| Compound | Space group | Theory | Formation energy per atom [eV atom⁻¹] |
|---|---|---|---|
| CaMg₄SnBi₂ intermetallic | #166 | HSE06 hybrid DFT | -0.52 |
| ordered W₀.₅Mo₀.₅Se₂ | #187 | rev-vdW-DF2 | -0.61 |